Crystal & Space group & Method & Result & experiment \\
\hline
Rb3AuC4 & I4/mmm & r2SCAN & D_calc 3.44 g/cm³; decomposition energy ΔE_d (compound minus competing phases) 304 meV per atom; E_coh 4.33 eV atom⁻¹ & - \\
Mg8O8S3 & P-4, tetragonal & r²SCAN+rVV10 & D_calc 3.15 g/cm³; E_coh 4.93 eV atom⁻¹ & - \\
BaPt3Al4 intermetallic & P4/mmm, tetragonal & r2SCAN & D_calc 8.70 g/cm³; decomposition energy ΔE_d (compound minus competing phases) 40 meV per atom; E_coh 5.16 eV atom⁻¹; DOS at the Fermi level 0.41 per eV per atom & - \\
SrCdMn2O6 (strontium cadmium manganese oxide) & C222_1, orthorhombic & r²SCAN+U & D_calc 5.92 g/cm³; decomposition energy ΔE_d (compound minus competing phases) 55 meV per atom & - \\
Ti2Ni2In intermetallic & P4/mbm, tetragonal & r2SCAN & D_calc 7.39 g/cm³; E_coh 4.65 eV atom⁻¹; DOS at the Fermi level 0.53 per eV per atom & - \\
NaLiBiSb (sodium lithium bismuth antimonide) & P2_12_12_1, orthorhombic & r²SCAN+rVV10 & D_calc 5.25 g/cm³; E_coh 2.39 eV atom⁻¹ & - \\
SiO2 (silicon dioxide) & P-4m2, tetragonal & r2SCAN & D_calc 1.63 g/cm³; decomposition energy ΔE_d (compound minus competing phases) 36 meV per atom; E_coh 6.43 eV atom⁻¹ & SiO2 (amorphous, fused quartz glass): density 2.2 g/cm³ (293 K); SiO2 (phase not stated): cohesive energy 6.41 eV per atom \\
KCo4O8 & I4/m & r2SCAN & D_calc 5.32 g/cm³; decomposition energy ΔE_d (compound minus competing phases) -46 meV per atom; E_coh 4.63 eV atom⁻¹; DOS at the Fermi level 0.17 per eV per atom & - \\